Computed values

Q: What does ωB97M-V without VV10//ωB97X-D3(BJ) give for gaseous GaEtCl (name: chloro(ethyl)gallium) (remark: not checked against measurements)?
A: The static isotropic electronic polarizability α_iso is 11.3 Å3.

Q: What does rev-vdW-DF2 give for Al(C2H5)Cl* → Al(C2H5)* + Cl* on Al/Ni-terminated NiAl(110) (remark: this method missed its lab check; no saddle was found on the path)?
A: The energy of the highest point on the proposed path relative to the adsorbed reactant is 0.44 eV.

Task: estimate the LAK on r2SCAN geometries result for a Zn atom (bonded to 3 O; to 4 O without the defect; 2.43 Å from the defect) at an O vacancy holding one H (charge +1; as H on metal; the missing O was bonded to 1 Ga and 3 Zn; nearest metals Ga at 1.8 Å, Zn at 1.9 Å, Zn at 2.4 Å, Zn at 3.0 Å and Zn at 3.2 Å) in amorphous Ga-Zn oxide (Ga:Zn = 1:2) (remark: such values missed their lab check; a learned potential made the glass).
Answer: ⁶⁷Zn NQCC (C_Q) 52.3 MHz

Q: What does transition-state theory on rev-vdW-DF2//r2SCAN+rVV10 give for the reaction Ru(chd)(CO)3 → C9H7O3Ru* + H* (by C-H scission; Ru(chd)(CO)3 = tricarbonyl(1,3-cyclohexadiene)ruthenium) at a full inhibitor layer of butanal (bound by butanal → C4H7O* + ½ H2; 3.8 per nm²) on bare Ru(0001) (1.57 nm² cell, gas at 10 Pa) (remark: not checked against measurements; the inhibitors move aside, over an unknown barrier; with estimated vibrations)?
A: The log10(k/s⁻¹) from the adsorbed state at 250 °C is -1.0.

Task: estimate the ωB97X-D3(BJ) result for the reactant complex of the gas-phase reaction MoOF4 + Si(NH2)4 → Mo(OSi(NH2)3)(NH2)F4 (singlet; second reactant: a molecular model of an amino group; surface modeled: silicon nitride).
Answer: r(Si–N) of the scissile bond 1.81 angstrom, Si–N Mayer BO (bond cleaved in the reaction) 0.87, Mo–N distance (bond formed in the reaction) 2.22 angstrom, Mayer bond order for the molybdenum–nitrogen bond established in the course of the reaction 0.59, Si–O distance (bond formed in the reaction) 3.81 angstrom and Mayer bond order for the silicon–oxygen bond established in the course of the reaction 0.00

Q: What does DFT (PBEsol) give for Re at the Mo(110)/TaN(0001) coincidence interface with N-terminated WC-type TaN (Γ = 1/1.05 atoms/nm², 15:14 interface supercell, twisted by 0.4°, TaN lattice strained 1.4% and -0.7%) (remark: the same calculation in r2SCAN missed its lab check; an idealized interface, with no sites tried inside the TaN; the fracture surfaces are metastable)?
A: The Rice-Wang change in cleavage work per impurity atom (negative when embrittling), impurity left on the TaN side of the cleaved interface is 0.81 eV.

Q: What does HSE06 on r2SCAN geometries give for an O atom (neighbours Ga at 1.82 Å (which has 3 O), Zn at 1.89 Å (4 O), In at 2.18 Å (6 O); 3.0 Å from the defect) at an O vacancy holding one H (charge 0; as H on metal; the missing O was bonded to 1 In, 1 Ga and 2 Zn; nearest metals Ga at 1.8 Å, Zn at 2.1 Å, In at 2.4 Å, Zn at 2.5 Å and Ga at 3.5 Å) in amorphous InGaZnO4 (cooled at 3 K/ps) (remark: not checked against measurements; a learned potential made the glass; it may ionize in a larger cell; this form is never the stable one in HSE06)?
A: The A_iso(¹⁷O) is -44.4 MHz, the smallest-magnitude principal component of the oxygen-17 hyperfine interaction is -32.3 MHz, the ¹⁷O hyperfine coupling A_yy (intermediate-magnitude principal value) is -33.0 MHz and the ¹⁷O hyperfine tensor eigenvalue of greatest magnitude is -68.0 MHz.

Task: estimate the transition-state theory on r2SCAN+rVV10 result for the reaction [C4H8S]H* + RuO4 → [C4H8S]ORuO2(OH)* at a full inhibitor layer of butanethiol (bound by BuSH → C4H9S* + ½ H2; 6.1 per nm²) on bare Cu(111) (1.48 nm² cell, gas at 10 Pa) (remark: not checked against measurements; an unconfirmed saddle; the adsorbed precursor is ionized, so this holds only at about one per cell; with estimated vibrations).
Answer: base-10 logarithm of the Arrhenius A factor for reaction from the adsorbed precursor state in s⁻¹ at 250 °C 12.3 and log10(k/s⁻¹) from the adsorbed state at 250 °C 0.3